Calculated properties

Within DFT-PBEsol, the band of the antisymmetric deformation of CH3 bonded to Si (6 modes per cell) at the reacting site after the step S-H* + SiMe3(NMe2) → S-SiMe3* + HNMe2 on zinc-blende ZnS(110) slab bearing two intact H<sub>2</sub>S, one SH and one H for every three surface Zn atoms (cell area 1.2 nm²) (remark: the product may have lower forms) is found to have an intensity-weighted centroid of the harmonic frequencies of 1373 cm⁻¹.
A knocked-on tellurium atom in Sb<sub>2</sub>Te<sub>3</sub> (tetradymite structure, PKA bonded to 6 Sb, 140-atom supercell at 0 K, r2SCAN+rVV10 lattice constants, recoil direction [0.07 -1 0.93 0.13], 47° off the nearest bond direction, impact parameter 1.9 Å to the Te atom 4.0 Å ahead, single trajectory at a PKA energy of 13.1 eV) was studied in r²SCAN molecular dynamics, where its potential energy increase ΔU with respect to the ideal lattice after 7.73 fs equals 0.25 eV, its potential energy increase ΔU with respect to the ideal lattice after 10.28 fs equals 0.44 eV, its potential energy increase ΔU with respect to the ideal lattice after 15.45 fs equals 0.99 eV, its potential energy increase ΔU with respect to the ideal lattice after 23.46 fs equals 2.20 eV, its potential energy increase ΔU with respect to the ideal lattice after 35.01 fs equals 4.11 eV and its potential energy increase ΔU with respect to the ideal lattice after 51.55 fs equals 5.49 eV.
Interstitial Ar in cristobalite-like GeSe2 [I-42d] was studied in DD-RSH-CAM (remark: this charge state isn't settled), where its nearest-neighbour Ar–Se distance, charge state +2 equals 2.77 Å, its nearest-neighbour Ar–Se distance, charge state 0 equals 2.96 Å and its nearest-neighbour Ar–Se distance, charge state -2 equals 3.03 Å.
The band of the Ru-C stretch of CH2 bonded to C and Ru (mixed with the skeletal bend at CH bonded to two C, Pt and Ru; one mode per cell) at the reacting site after the step Pt(MeCp)Me3 → C9H15Pt* + H* (Pt(MeCp)Me3 dissociates at a C-H bond of the ring's methyl) on uncovered (0001) face of ruthenium (cell area 1.0 nm²) was studied in r²SCAN+rVV10 (remark: such values missed their lab check in r2SCAN+rVV10; the product may have lower forms), where its harmonic frequency ω equals 466 cm⁻¹ and its vibrational wavenumber in the harmonic approximation with hydrogen exchanged for deuterium equals 440 cm⁻¹.
Within DFT-r2SCAN, an N atom (bonded to 6 Ti at 2.09 to 2.13 Å; 3.5 Å from the defect's centre; 2.1 Å into the electrode from the electrode's outer plane against the amorphous HfO2) at interstitial H (3.2 Å into the electrode from the electrode's outer plane against the amorphous HfO2) in a stack of amorphous HfO2 and amorphous SiO2 between TiN(001) electrodes with 1.7 more O per nm² (remark: one small model of the interface; the stack has a lower, rebuilt form) is found to have a ground-state atoms-in-molecules (AIM) charge on N of -1.82 e.
Within HSE06 on r²SCAN+rVV10 geometries, (Li, In)-codoped w-ZnO with Li on 16.7% and In on 16.7% of cation sites (fully relaxed, single Zn<sub>32</sub>Li<sub>8</sub>In<sub>8</sub>O<sub>48</sub> SQS) (remark: this method missed its lab check) is found to have a theoretical E<sub>gap</sub> (counting any defect levels) of 1.86 eV.
Within G0W0@ωB97X-D3(BJ)//ωB97X-D3(BJ), gaseous SH(NMe2) (name: (dimethylamido)hydridosulfur) is found to have a BE of occupied level 7 (levels counted from the highest, degeneracies grouped) of 16.1 eV, a BE of occupied level 8 (levels counted from the highest, degeneracies grouped) of 16.6 eV and a BE of occupied level 9 (levels counted from the highest, degeneracies grouped) of 20.0 eV.
Within DFT-HSE06, Er on Ga's site in GaAlSb2 [P-4m2] (an ordered alloy, with the pure elements as reservoirs) (remark: the guest's 4f shell is frozen; not checked against measurements) is found to have an E<sub>form</sub> (E<sub>F</sub> at midgap) of -0.09 eV, a favored charge state for the Fermi level at the gap center of 0.00 e and a defect formation energy ΔH<sub>D</sub>,q (q = 0, E<sub>F</sub> = E<sub>V</sub>) of -0.09 eV.
The reaction NH3(g) + Cl* → NH2* + HCl(g) (exchange with a surface group; the molecule's H atom bonds to the surface group's Cl atom, and the rest of the molecule stays on the surface) at a surface Al atom on otherwise pristine AlN(10-10) surface (one N neighbour carrying H, 1.23 nm² slab cell) was studied in RPBE//r²SCAN+rVV10 (remark: not checked against measurements; a higher saddle may lie on the way; the barrier may be largely the molecule's release from another site), where its reaction barrier with respect to the adsorbed initial state equals 2.80 eV, its energy of the transition state with respect to the infinitely separated reactants equals 1.26 eV, its reverse barrier from the adsorbed products equals 0.24 eV and its overall energy barrier including desorption (largest rise from any state to a subsequent one) equals 2.89 eV.
Within rev-vdW-DF2, AlH(CH<sub>3</sub>)* on RuAl(100) (Al-terminated) with 13.0 F per nm² pre-adsorbed (surface cell area 1.07 nm²) (remark: this method missed its lab check on clean surfaces; a bond is so stretched that an adsorbate may be little more than its pieces; the layer rearranges into a higher form than its reference, and a lower one may exist; it binds differently on the clean surface) is found to have a change in E<sub>ads</sub> with respect to the pristine surface (positive = less strongly bound) of -3.01 eV.
Within HSE06 on r²SCAN geometries, a Ga atom (bonded to 4 O; 2.38 Å from the defect) at interstitial H (charge +1; as a hydroxyl; nearest metals Ga at 2.4 Å, Ga at 2.5 Å, In at 2.6 Å, Ga at 2.9 Å and In at 3.3 Å) in a-In-Ga-O (cation ratio In:Ga = 1:2) (remark: such values missed their lab check; a learned potential made the glass; includes a lasting rearrangement of the glass) is found to have a C_Q (e²qQ/h) of ⁷¹Ga of 9.3 MHz.
Within LAK on r²SCAN geometries, an In atom (bonded to 6 O at 2.06 to 2.34 Å) in amorphous InGaZnO_x (In/Ga/Zn molar ratio 1/2/1) (quenched sample no. 7, free of defects) (remark: such values missed their lab check, which had only other elements; a learned potential made the glass) is found to have an indium-115 quadrupolar coupling C_Q of 215 MHz.
Within LAK on r²SCAN geometries, an O atom (bonded to 2 Ga and 1 Zn; 3.57 Å from the defect) at interstitial H (charge -1; as a hydroxyl; nearest metals Ga at 2.5 Å, Ga at 2.5 Å, Ga at 2.6 Å, Ga at 3.0 Å and Ga at 3.1 Å) in amorphous Ga-Zn oxide (Ga:Zn = 2:1) (remark: such values missed their lab check; a learned potential made the glass; metals trap two of the electrons; includes a lasting rearrangement of the glass) is found to have a ¹⁷O quadrupolar coupling constant C_Q of 5.07 MHz.
A surface Ge atom (bonded to 3 Ge, and to Mg of the adsorbate; 0.3 Å below the adsorbate-free surface's top heavy atom) beside intact adsorbed MgCp2 on bare Ge(100), with buckled dimers (p(2×2)) (coverage 0.78 per nm²) was studied in r²SCAN on r²SCAN+rVV10 geometries (remark: partly dissociated, with a bond stretched by over 18%), where its initial-state Bader charge of Ge (no core hole) equals -0.37 e and its Q<sub>Bader</sub> of Ge (final state, incl. core-hole charge) equals -0.60 e.
the Mn-decorated Σ13(510)/[001] STGB in bcc-Mo (on Mo sites, solute coverage 3.95 atoms/nm²) was studied in LDA + Landauer transport (remark: the same calculation in r2SCAN missed its lab check on pure metals' clean boundaries; the functionals differ widely on the added resistance; what a magnetic solute adds depends strongly on the functional; the functionals differ on the solute's moment; may not be converged; its magnetic state is unsure), where its impurity-induced excess boundary resistance (resistance × area) equals 0.073 fΩ m², its resistance-area product equals 0.623 fΩ m², its average probability of electron reflection equals 44.5 % and its specific Landauer conductance (per unit area) equals 0.7143 ×10¹⁵ S/m².
Within r²SCAN+rVV10//rev-vdW-DF2, the elementary step *CH<sub>3</sub>CCH<sub>3</sub> → *CH<sub>3</sub>CCH<sub>2</sub> + *H on the Ni/Si-terminated (010) facet of NiSi in the cell setting with b < a < c (remark: the same calculation in rev-vdW-DF2 missed its lab check; the barrier may be too low, as DFT didn't follow the whole path) is found to have a forward barrier E<sub>a</sub>,fwd, referenced to the adsorbed reactant of 0.95 eV.
A Ga atom (neighbours O at 1.84, 1.85, 1.85 and 1.86 Å; nearest metal Ga at 2.98 Å) in amorphous InGaZnO_x (In/Ga/Zn molar ratio 3/2/1) (quenched sample no. 4, free of defects) was studied in r²SCAN ΔSCF (remark: not checked against measurements; a learned potential made the glass), where its Ga 2p binding energy relative to the average for gallium in the defect-free film equals -0.21 eV.
Within PBEsol on r²SCAN geometries, indium in an interstitial position in IrSi [Pnma] (remark: not checked against measurements; it pushes an atom of Ir off its site) is found to have a heat of solution of In from bulk indium of 3.04 eV.
Within ωB97M-V with measured sublimation enthalpies and rev-vdW-DF2's formation energy of the solid, the reaction Ti(CH3)Cl3(g) + 2 SiH3N(CH3)2(g) → TiSi2(s) + 2 CH3NCH2(g) + 2 H2(g) + CH4(g) + 3 HCl(g) (remark: this method missed its lab check) is found to have an enthalpy of reaction at 298 K of 2.95 eV.
Within rev-vdW-DF2, an ordered monolayer of the phosphonic acid C6H2F5O3P (R-PO(OH)2 → RPO3H* + ½ H2, R = pentafluorophenyl) on bare (110) surface of NiAl (4.33 × 10¹⁴ molecules/cm², 2 per cell) (remark: this kind of calculation missed its lab check; such tilts were far too large) is found to have an average angle between the molecular tails and the surface normal of 22.5 degrees.
S on O's site next to interstitial Na in alpha-quartz SiO2 [P3221] (in its lowest form at each charge) was studied in DFT-HSE06 (remark: depends on the cell's size; not checked against measurements), where its V<sub>rel</sub> (q = -1, E<sub>F</sub> = VBM) equals 42.9 Å3, its relaxation volume at charge -1, Fermi level at the bottom of the conduction band equals 26.0 Å3, its dE_f/dε_∥ ((001) biaxial strain, tension positive, charge state -1, E<sub>F</sub> = E<sub>VBM</sub>) equals -136 meV/%, its strain derivative of the defect formation energy for uniaxial stress along [100] (tensile strain positive), charge state -1, E<sub>F</sub> at the VBM, minimum over defect orientations equals -100 meV/% and its upper limit over orientations of the formation energy vs. tensile strain slope, uniaxial stress along [100], charge -1, Fermi energy at the valence band edge equals -28 meV/%.
Within PW6B95-D3(BJ)//ωB97X-D3(BJ), the gas-phase ligand exchange CoCl2 + AlI3 → CoClI + AlClI2 (remark: not checked against measurements) is found to have a reaction enthalpy ΔH<sub>r</sub> (298 K) of -25.2 kJ/mol.
Within HSE06 on r²SCAN+rVV10 geometries, monoclinic (P21/c) ZrO2 with Zn on 3.12% of the cation sites and W on 3.12% of the cation sites (stress-free, one quasi-random Zr30ZnWO64 cell) (remark: not checked against measurements) is found to have an energy relative to the polar o-phase (Pca2_1) of -57.2 meV per formula unit.
Within DFT-r2SCAN, Fe on B's site in cubic BAs [F-43m] (in its lowest form at each charge) (remark: the spin is unsure; not checked against measurements) is found to have a principal value of the isotropic elastic dipole tensor, P, for q = 0 (positive = expansive) of 13.4 eV.